Computed values

LAK ΔSCF on r2SCAN geometries gives a Ga atom (neighbours O at 1.83, 1.83, 1.84 and 1.92 Å; nearest metal In at 2.93 Å) in amorphous In-Ga-Zn-O (In:Ga:Zn = 4:1:1) (melt-quench model no. 4, without defects) (remark: not checked against measurements; a learned potential made the glass) a Ga 2p XPS binding energy shift vs. the mean over Ga atoms in the defect-free film of 0.16 eV.
HSE06 gives interstitial O in amorphous InGaZnO4 of low density (5.24 g/cm³) (at a site where it rests at charge 0 as a peroxide ion, with O bonded to Ga at 1.93 Å, In at 2.14 Å, and O bonded to In at 2.24 Å, Zn at 2.31 Å, In at 2.31 Å) (remark: a learned potential made the glass; not checked against measurements, and a related check on crystals missed; the RPA puts such levels lower in energy; one site in one model) a transition level (0/2-) below E_c of 0.76 eV.
transition-state theory on rev-vdW-DF2//r2SCAN+rVV10 gives the reaction HfCl4 → HfCl3* + Cl* at a full inhibitor layer of aniline (bound by aniline → C6H6N* + H*; 4.5 per nm²) on bare C54-TiSi2(001) (1.57 nm² cell, gas at 10 Pa) (remark: not checked against measurements; from a constrained structure, not a true saddle; the inhibitors move aside, over an unknown barrier; the slab has a lower form; the top may be a constrained point on the way into the layer; with estimated vibrations) a log k (base 10, k in s⁻¹) for the surface reaction from the adsorbed state at 250 °C of -12.1.
rev-vdW-DF2 on r2SCAN+rVV10 geometries gives one CO2 molecule in a-SiO2 (site of lowest insertion energy in one supercell, nearest atom of the unperturbed glass 3.17 Å from its center, tightest contact O–O 3.04 Å) (remark: not checked against measurements; a learned potential made the glass) a solution energy E_sol (gas-phase reference, negative = bound) of -0.41 eV.
B3LYP-D4/C-PCM with no outer waters predicts that aqueous [Ru(C6H12NO4)(H2O)2]²⁺ (octahedral, doublet, ligand bound by 2 alcohol OH, 1 amine N and 1 carboxyl O, protonated at coordinated alcohol O ×2; ligand, in any protonation state: bicinate) has a largest harmonic vibrational wave number ν̃ of 3800 cm-1.
RPBE gives Mo substituting for Al at the Σ5 (310)[001] symmetric tilt grain boundary in CsCl-type NiAl (one solute atom per 0.78 nm²) (remark: not checked against measurements) a change in ideal work of separation per segregant atom, Rice-Wang thermodynamic model, segregant remaining at its as-fractured site (negative if embrittling) of 0.32 eV.
r2SCAN+rVV10 predicts that the polar Pca2₁ phase of HfO2 with 3.12 cat.% Mg and compensating vacancies on 1.56% of O sites ((001) epitaxial film, -3% biaxial strain, alloy modeled by one Hf31MgO63 SQS) has an ECN of Mg of 5.6, a d_mean(Mg), bond length of 2.076 Å, an ECN of Hf of 6.7, a d_mean(Hf), bond length of 2.104 Å, an ECN of O of 3.4 and a d_mean(O), bond length of 2.101 Å.
LAK on r2SCAN geometries gives a Zn atom (bonded to 4 O; 2.81 Å from the defect) at interstitial H (charge -1; as H on metal; nearest metals Zn at 1.7 Å, Ga at 1.7 Å, Zn at 2.8 Å, Zn at 2.9 Å and Ga at 3.1 Å) in amorphous In-Ga-Zn-O (In:Ga:Zn = 5:1:3) (remark: such values missed their lab check; a learned potential made the glass; usually not the lowest form at this charge; includes a lasting rearrangement of the glass) a ⁶⁷Zn quadrupolar coupling constant C_Q of -29.0 MHz.
r2SCAN+rVV10 gives a free-standing (110) film of 2 cation layers cut from tetragonal (P42/nmc) Hf0.5Zr0.5O2 (indexed on a 3.6 × 3.6 × 5.2 Å cell, Hf and Zr in alternate planes, with 2 H2O taken up on each face per 26 Å² cell) (remark: this method missed its lab check; the bare film was held to its symmetry) a mean H2O uptake energy per molecule, relative to the adsorbate-free film (negative if downhill) of -2.857 eV.
r²SCAN gives GaN (space group P63mc, #186) (wurtzite phase, strained uniaxially along the (10-10) normal, zero transverse strain) a relative change in volume ΔV/V_0 under 1.2% tensile strain of 1.2 %, a relative change in volume ΔV/V_0 under 3% tensile strain of 3.0 %, a relative change in volume ΔV/V_0 under 6% tensile strain of 6.0 %, a relative change in volume ΔV/V_0 under 9% tensile strain of 9.0 %, a relative change in volume ΔV/V_0 under 12% tensile strain of 12.0 % and a relative change in volume ΔV/V_0 under 15% tensile strain of 15.0 %.
r²SCAN gives a near-interface O vacancy with incorporated NH in model 2 of the a-SiO2/a-InGaZnO4 stack (distance from interface 2 into the amorphous InGaZnO4: 1.3 Å) (remark: one site in one model; the glass itself may hold the carrier; the passivant doesn't stay bonded at the defect; includes a wider rearrangement of the stack; an unsure charge correction; its depth differs with its charge; the same calculation in HSE06 missed its lab check) an E(+4/+2) − E_V, with E_V of amorphous InGaZnO4 of 0.35 eV.
r²SCAN predicts that H_i in a-In-Ga-Zn-O (In:Ga:Zn = 3:2:1) (sample mean, E_F at the conduction-band edge, referenced to ½H2) (remark: a learned potential made the glass; the activation energy is too high, to judge by measurements) has an E_f + E_m (lowest formation energy, long-range migration barrier), q = +1 of -0.05 eV.
CCSD(T)//ωB97X-D3(BJ) predicts that the gas-phase dissociation MgF → Mg + F (remark: not checked against measurements) has an energy required to break the bond at T = 0 K of 4.51 eV.
r2SCAN-D4/SMD//B3LYP-D4 with no outer waters gives the aqueous equilibrium [ZrF6]²⁻ + F⁻ ⇌ [ZrF7]³⁻ (remark: the same calculation in ωB97M-V/SMD missed its lab check; the method's mean absolute error on like measurements is 8.8 log units) a lg K for complex formation at 25 °C of -1.2.
PBE0-D3(BJ)//ωB97X-D3(BJ) gives the reaction of Si(CH3)4 with HCOOH to form Si(CH3)3(OCHO) and CH4 in the gas phase (remark: the same calculation in ωB97M-V missed its lab check on activation energies) a ΔH‡(298 K) relative to separated reactants on the singlet surface of 160.1 kJ/mol.
r2SCAN+rVV10 gives wurtzite-structure Zn0.67Mg0.33O with 8.33% cation-site occupancy by yttrium and 4.17% charge-compensating metal-site vacancies (zero external stress, random alloy modelled by one Zn26Mg16Y4O48 SQS, no domain walls) a piezoelectric tensor component e33 at fixed internal coordinates of -0.43 C m⁻², an internal-strain contribution to the piezoelectric constant e33 of 2.05 C m⁻² and a C33 (clamped-ion) of 282 GPa.